HSE06 run on Nb6Ta2Ti (space group #12), (001) surface, 10.0 Å slab finished: workfunction = 3.88 eV
r²SCAN run on RhCo3Pt (space group R3m), (11-20) surface, 7.8 Å film finished: workfunction = 4.61 eV
r²SCAN run on Ag8Y (space group #139), (110) surface, 12.4 Å slab finished: workfunction = 4.06 eV
HSE06 run on PdAg3, (100) film, about 12 Å thick ({0001} on the underlying hexagonal axes), with Li for the outermost Ag finished: workfunction = 3.63 eV